Simulation summary

ωB97X-D3(BJ) run on precursor complex in the gas-phase ligand metathesis of MoH2Cl3 with AlH3 giving MoH3Cl2 and AlH2Cl, doublet finished: excess of spin-up over spin-down electrons on the first reactant's atoms = 0.99
ωB97X-D3(BJ) run on activated complex in the gas-phase protolytic reaction between PtF6 and CH3SH that yields Pt(CH3S)F5 and HF, triplet path, step 2 of 2 finished: excess of spin-up over spin-down electrons on the first reactant's atoms = 0.50
ωB97X-D3(BJ) run on an intermediate of the gas-phase abstraction Ta(CH3)3Cl2 + SiCl3 → Ta(CH3)3Cl + SiCl4, doublet, with both the old and the new bonds, off the path finished: excess of spin-up over spin-down electrons on the first reactant's atoms = 0.64